Simulation summary

Q: What does r2SCAN + T-matrix and Boltzmann transport give for Y_{Ga} in indium gallium zinc oxide (space group No. 160) (ordered supercell, charge state 0, 1E+20 defects/cc, isotropic average) (remark: this method missed its lab check; the real, disordered material conducts heat much less well)?
A: The LTC at 300 K with the defect modelled solely by its mass difference ΔM is 24.6 W/(m K) and the phonon thermal conductivity at 300 K with defect-induced force-constant changes but no mass difference is 22.7 W/(m K).